Computed values

* WCuSi2 (P63/mmc): r²SCAN crystallographic density Dx 8.64 g/cc, decomposition energy ΔEd (compound minus competing phases) 325 meV/atom, E_coh per atom 5.21 eV/atom, DOS at the Fermi level 0.67 per eV per atom
* trigonal HfNi2S6Zr (P312): r²SCAN volume 18.9 Å3/atom
* trigonal NbS3V (P312): r²SCAN+rVV10 (remark: the magnetic order is undecided) largest site-resolved magnetic moment 1.76 μB, volume magnetization μ0M 0.00 T, magnitude of the spin polarization at the Fermi level 0.00 %
* hexagonal GeMnN3Zr (P6_3mc): r²SCAN crystallographic density Dx 5.97 g/cc, decomposition energy ΔEd (compound minus competing phases) 175 meV/atom, E_coh per atom 5.30 eV/atom, DOS at the Fermi level 0.23 per eV per atom
* Mn4CoGe (Cmmm): r²SCAN computed energy band gap 0.00 eV
* hexagonal BaHfTe2 (P6_3/mmc): r²SCAN E_form -1.13 eV/atom
* Fe4In4Th8As3PO20 (P4mm): r²SCAN largest site-resolved magnetic moment 2.86 μB, volume magnetization μ0M 0.00 T, magnitude of the spin polarization at the Fermi level 0.00 %, energetic preference for ferromagnetism over the lowest-lying alternative ordering -111 meV per magnetic atom
* tetragonal AuRuTa2 (P4/nmm): r²SCAN (remark: the magnetic order is undecided) net magnetic moment μ 0.04 μ_B/atom
* monoclinic Hf2NbO6 (P2_1/c): HSE06 largest site-resolved magnetic moment 0.42 μB, volume magnetization μ0M 0.00 T, energetic preference for ferromagnetism over the lowest-lying alternative ordering -15 meV per magnetic atom
* orthorhombic DyO12V8 (Imm2): a test of r²SCAN+U's magnetic order (no splitting calculated) mean AM spin splitting at the HSE06 level 0.000 eV
* tetragonal Cu2FPS4Sn (P4/nmm): r²SCAN+rVV10 crystallographic density Dx 4.06 g/cc, decomposition energy ΔEd (compound minus competing phases) 291 meV/atom, E_coh per atom 3.62 eV/atom, DOS at the Fermi level 0.31 per eV per atom
* Be19SiO2N10 (P63/mmc): SCAN E_form -1.14 eV/atom
* cubic magnesium arsenide (Ia-3): a fit to the RPA's screening (on r²SCAN's bands) range-separation parameter μ 1.11 Å⁻¹
* AuInMoS4 (P-4m2): r²SCAN+rVV10 volume 20.1 Å3/atom
* hexagonal N6SiW3 (P-62m): r²SCAN crystallographic density Dx 10.02 g/cc, decomposition energy ΔEd (compound minus competing phases) 77 meV/atom, E_coh per atom 6.39 eV/atom, DOS at the Fermi level 0.09 per eV per atom
* MgRu2Te5 (Pnnm): r²SCAN+rVV10 E_form -0.41 eV/atom
* tetragonal NiScSe (I4/mmm): r²SCAN+rVV10 volume 19.6 Å3/atom
* tetragonal GeMo9 (P-4m2): r²SCAN E_form 0.02 eV/atom
* CuRu2O6 (Immm): r²SCAN+U shear elastic modulus 104 GPa, tensile modulus 265 GPa
* monoclinic La2NPSe4 (P2_1): r²SCAN+rVV10 E_form -1.52 eV/atom
* MnAl3 (I4/mmm), double counting: fixed, bands: pbesol, kelvin: 600: PBEsol+DMFT at 600 K with a fixed double counting, paramagnetic energy gap from paramagnetic DMFT 0.0 eV, max. long-lived local moment mz (DMFT, PM phase) 1.84 μB, largest single-axis instantaneous local moment from dynamical mean-field theory 2.50 μB; vs expt.: MnAl3 (phase not stated): band gap 0 eV (metallic, no gap)
* monoclinic BCo2Si (0 1 1) surface (P2_1): r²SCAN surface energy 2.12 J/m2
* L11 CuPt (01-12) surface (R-3m): r²SCAN surface energy 1.71 J/m2
* orthorhombic GeIrO4 (Cmmm): r²SCAN net magnetic moment μ 0.00 μ_B/atom